Calculations on As2Gd2Ni in P6_3/mmc, No. 194 with r²SCAN yield a density of 8.20 g/cm³, an energy above competing phases of 29 meV/atom, a cohesive energy of 5.06 eV/atom and a states at Fermi level of 0.24 per eV per atom.
Calculations on B4F3Ti in P4/mmm, No. 123 with GGA-PBE yield an energy of formation of -0.3 eV/atom.
With r2SCAN+rVV10, we obtain for ClRe3S2Te2 in P-1, No. 2 a density of 7.86 g/cm³, an energy above competing phases of 24 meV/atom and a cohesive energy of 5.05 eV/atom.
Calculations on vanadium ditelluride (VTe2) in C2/m, No. 12 with r²SCAN (remark: the magnetic order is undecided) yield a largest atomic moment of 1.55 μB, a magnetisation of 0.18 T, a size of the spin polarisation at Fermi level of 55 % and a lead of parallel spins over the best other order of 0.0 meV per magnetic atom.
With HSE, we obtain for LuAgOSe in P4/nmm a computed band gap of 1.9 eV.
Calculations on calcium borohydride (Ca(BH4)2) in P4_2/m, No. 84 with HSE yield a computed least direct gap of 6.80 eV, a density of 1.13 g/cm³ and an energy above competing phases of 11 meV/atom. Experimentally, Ca(BH4)2 (phase not stated) has a density of 1.069 g/cm³.
Calculations on AlCoF6Li in P312, No. 149 with PBEsol+U+V (U and V by linear response) yield a band gap by PBEsol+U+V of 6.60 eV.
With r2SCAN+U, we obtain for BaCuFeO5Sm in P4mm, No. 99 a density of 6.85 g/cm³ and an energy above competing phases of -17 meV/atom.
Calculations on Cl3Cr2N in P2_1/m, No. 11 with r2SCAN+U yield an energy of formation of -0.9 eV/atom.
Calculations on CsScH2As2O8 in P21/c with r2SCAN+rVV10 yield a net moment of 0.0 μB/atom.
Calculations on CaNi2Zn3 in P6/mmm, No. 191 (ISPIN = 1) with r²SCAN yield a bulk modulus of 98 GPa.
With r2SCAN+rVV10, we obtain for CdSi5P5Cl2 in P3m1 an energy of formation of -0.4 eV/atom.